r2SCAN+rVV10 predicts that a single Re adatom on Cl-terminated Si(111) (one Cl per surface Si atom) (remark: it has partly or wholly broken a bond of the surface) has a closest Cl separation at the diffusion saddle point (lowest-barrier hop) of 2.25 Å, a zTS − z_top(clean) for the lowest-barrier hop of -0.94 Å and a magnitude of the adatom's Hirshfeld magnetic moment (spin only) at the easiest hop's transition state of 1.96 μB.